Calculated properties

Q: What does WC give for PbRuO2S in P4/mmm, No. 123 (remark: doubtful)?
A: The net magnetic moment μ is 0.07 Bohr magnetons per atom.

Q: What does PBE+U give for AgNiPO4 in Pnma, No. 62?
A: The net magnetic moment μ is 0.00 Bohr magnetons per atom.

Q: What does RPBE give for Li2CuMn3O8 in R-3m?
A: The net magnetic moment μ is 0.57 Bohr magnetons per atom.

Task: estimate the PW91 result for VSe in Fm-3m, No. 225 (starting from the R-3m structure) (remark: not the ground state).
Answer: net magnetic moment μ 1.35 Bohr magnetons per atom

Task: estimate the DFT (r2SCAN) result for CaCr2SiO6 in C2, No. 5.
Answer: net magnetic moment μ 0.60 Bohr magnetons per atom

Q: What does DFT (PBE) give for ZrVCl6 in Fm-3m, No. 225 (cell parameters taken from ZrTaCl6)?
A: The net magnetic moment μ is 0.38 Bohr magnetons per atom.

Task: estimate the DFT (r2SCAN) result for La2FeCoO6 in P21/c.
Answer: net magnetic moment μ 0.10 Bohr magnetons per atom

Q: What does DFT (PBE) give for Co2NiSn2S2 in C2/m, No. 12?
A: The net magnetic moment μ is 0.23 Bohr magnetons per atom.

Q: What does DFT (PBEsol) give for VNiSi in F-43m, No. 216?
A: The net magnetic moment μ is 0.29 Bohr magnetons per atom.

Q: What does DFT (PBE) give for MoCo2 in Fd-3m, No. 227?
A: The net magnetic moment μ is 0.48 Bohr magnetons per atom.

Q: What does DFT (r2SCAN) give for Cs2VF5 in Cmcm, No. 63?
A: The net magnetic moment μ is 0.25 Bohr magnetons per atom.

Q: What does DFT (r2SCAN) give for LiFeVO4 in Cmcm, No. 63?
A: The net magnetic moment μ is 0.00 Bohr magnetons per atom.

Task: estimate the DFT (r2SCAN) result for ordered Rb1.5Na0.5CoF4 in P-3m1, No. 164.
Answer: net magnetic moment μ 0.43 Bohr magnetons per atom

Q: What does PBE+U give for Ag6Cr2MnF18 in P-3m1, No. 164?
A: The net magnetic moment μ is 0.26 Bohr magnetons per atom.

Task: estimate the DFT (LDA) result for Mn2CoPd in P4/mmm, No. 123.
Answer: net magnetic moment μ 2.23 Bohr magnetons per atom

Q: What does DFT (PBEsol) give for SrFeNC2 in P4/mmm, No. 123?
A: The net magnetic moment μ is 0.16 Bohr magnetons per atom.

Q: What does DFT (PBE) give for Cu2CoSnSe4 in C2, No. 5?
A: The net magnetic moment μ is 0.00 Bohr magnetons per atom.

Task: estimate the hybrid DFT (HSE06) result for Sr2Cu3O4Cl2 in I4/mmm.
Answer: net magnetic moment μ 0.27 Bohr magnetons per atom

Q: What does DFT (PBEsol) give for TiV2NbO8 in Pmmm, No. 47 (P = 20 GPa)?
A: The net magnetic moment μ is 0.23 Bohr magnetons per atom.

Q: What does PBE+U give for Cs3V3C2O12 in P-62m, No. 189?
A: The net magnetic moment μ is 0.10 Bohr magnetons per atom.

Task: estimate the DFT (PBE) result for Fe3Ni5 in Pmm2, No. 25 (+1% biaxial strain in (001), no Poisson relaxation).
Answer: net magnetic moment μ 1.38 Bohr magnetons per atom

Task: estimate the DFT (PBEsol) result for Cu2ZnSnO4 in P-3m1, No. 164 (remark: doubtful).
Answer: net magnetic moment μ 0.07 Bohr magnetons per atom

Task: estimate the DFT (r2SCAN) result for rutile-type MoO2 (cell parameters taken from PtO2).
Answer: net magnetic moment μ 0.67 Bohr magnetons per atom

Task: estimate the PW91 result for CoIr in P4/mmm.
Answer: net magnetic moment μ 0.53 Bohr magnetons per atom

Q: What does DFT (PBE) give for Eu2SeTe in R-3m (-1.6% biaxial strain in the (0001) plane)?
A: The net magnetic moment μ is 3.49 Bohr magnetons per atom.

Q: What does SCAN give for ordered EuS0.5Te0.5 in P4/mmm, No. 123?
A: The net magnetic moment μ is 3.50 Bohr magnetons per atom.

Q: What does DFT (PBE) give for PdNiBi2 in Amm2?
A: The net magnetic moment μ is 0.00 Bohr magnetons per atom.

Task: estimate the DFT (r2SCAN) result for cubic Rb2MnF6 (+1.6% biaxial strain in (111), no Poisson relaxation).
Answer: net magnetic moment μ 0.33 Bohr magnetons per atom

Q: What does DFT (r2SCAN) give for CrPtS4 in P2/m, No. 10?
A: The net magnetic moment μ is 0.43 Bohr magnetons per atom.

Q: What does DFT (PBEsol) give for cubic CaCrO3 (P = 2.5 GPa) (remark: doubtful)?
A: The net magnetic moment μ is 0.39 Bohr magnetons per atom.

Q: What does DFT (PBE) give for HfCoNiSi2 in I-4m2 (-3% uniaxial strain along [001])?
A: The net magnetic moment μ is 0.15 Bohr magnetons per atom.

Q: What does DFT (PBEsol) give for TiVO4 in I4_1md, No. 109 (biaxially strained by +0.75% in the (001) plane)?
A: The net magnetic moment μ is 0.17 Bohr magnetons per atom.